gas-phase protolysis Pt(MeCp)(CH3)3 + CH3CH(CH3)OH → Pt(CH3CH(CH3)O)(MeCp)(CH3)2 + CH4 by transition-state theory with Eckart tunneling on PW6B95-D3(BJ)//ωB97X-D3(BJ) (remark: the same calculation in ωB97M-V missed its lab check on rates) => decadic logarithm of the reaction rate constant in cm³ per molecule per second at 100 °C in the high-pressure limit -41.5, decadic logarithm of the reaction rate constant in cm³ per molecule per second at 200 °C in the high-pressure limit -36.3, decadic logarithm of the reaction rate constant in cm³ per molecule per second at 300 °C in the high-pressure limit -32.8, decadic logarithm of the reaction rate constant in cm³ per molecule per second at 400 °C in the high-pressure limit -30.3
the gas-phase reaction MoCl5 + Si(OCH3)(OSiH3)3 → Mo(CH3O)Cl4 + SiCl(OSiH3)3, second reactant: a molecular model of a methoxy group; surface modeled: silica by transition-state theory with Eckart tunneling on PBE0-D3(BJ)//ωB97X-D3(BJ) (remark: not checked against measurements) => decadic logarithm of the reaction rate constant in cm³ per molecule per second at 100 °C in the high-pressure limit -23.2, decadic logarithm of the reaction rate constant in cm³ per molecule per second at 200 °C in the high-pressure limit -22.0, decadic logarithm of the reaction rate constant in cm³ per molecule per second at 300 °C in the high-pressure limit -21.2, decadic logarithm of the reaction rate constant in cm³ per molecule per second at 400 °C in the high-pressure limit -20.6
abstraction HfI4(g) + H(g) → HfI3(g) + HI(g) by transition-state theory with Eckart tunneling on r2SCAN-D4//ωB97X-D3(BJ) (remark: not checked against measurements; a lower saddle may exist; part of the path wasn't followed, so the barrier may be higher; strong spin-orbit coupling is left out) => decadic logarithm of the reaction rate constant in cm³ per molecule per second at 100 °C in the high-pressure limit -14.7, decadic logarithm of the reaction rate constant in cm³ per molecule per second at 200 °C in the high-pressure limit -13.5, decadic logarithm of the reaction rate constant in cm³ per molecule per second at 300 °C in the high-pressure limit -12.7, decadic logarithm of the reaction rate constant in cm³ per molecule per second at 400 °C in the high-pressure limit -12.2
gas-phase reaction Si(CH3)3(N(CH3)2) + B(OH)(OSiH3)2 → Si(CH3)3(OB(OSiH3)2) + HN(CH3)2, second reactant: a molecular model of boron's hydroxyl; surface modeled: silica by transition-state theory with Eckart tunneling on PBE0-D3(BJ)//ωB97X-D3(BJ) (remark: not checked against measurements; part of the path wasn't followed, so the barrier may be higher) => decadic logarithm of the reaction rate constant in cm³ per molecule per second at 100 °C in the high-pressure limit -22.1, decadic logarithm of the reaction rate constant in cm³ per molecule per second at 200 °C in the high-pressure limit -20.9, decadic logarithm of the reaction rate constant in cm³ per molecule per second at 300 °C in the high-pressure limit -20.1, decadic logarithm of the reaction rate constant in cm³ per molecule per second at 400 °C in the high-pressure limit -19.6